DFT results

BiScSe₃ (P2₁/m, #11) was studied in HSE06 with spin-orbit coupling, where its difference between the direct and fundamental band gaps (HSE06+SOC) equals 0.31 eV and its decrease in the HSE06 bandgap on including SOC equals 0.68 eV.

Ge₁₅VTe₈Se₈ (P1, #1) was studied in DFT-r2SCAN, where its magnetic moment per atom equals 0.00 Bohr magnetons per atom.

Within r2SCAN+rVV10, BaGa₂O₄ (barium gallate) (P6₃22, #182) is found to have an E_form of -2.46 eV per atom.

Gd₂SiI₂ (P3̄m1, #164) was studied in DFT-HSE06, where its calculated Eg (direct) equals 0.49 eV.

A (100)-oriented surface of WCr₂ (I4/mmm, #139) (no spin) was studied in DFT-r2SCAN, where its surface energy equals 3.85 J m⁻².

Within DFT-r2SCAN, D022 niobium trialuminide (I4/mmm, #139) is found to have an rms electron velocity at the Fermi level of 3.33 10⁵ m/s, an a-axis plasma frequency of 1.54 eV, a ħω_p,b of 1.54 eV and a plasma frequency along the c axis of 1.76 eV.

Within DFT-r2SCAN, YGa₃N₄ (Cm, #8) is found to have an E_form of -0.76 eV per atom.

Within the study of a defect in HSE06 (with r2SCAN's lattice and size correction), Ta(Nb) in M-yttrium niobate is found to have a HSE06 donor ionization energy of 4.72 eV and a HSE06-calculated depth ΔE of the deepest defect level from the closer of Ec and Ev of 0.60 eV.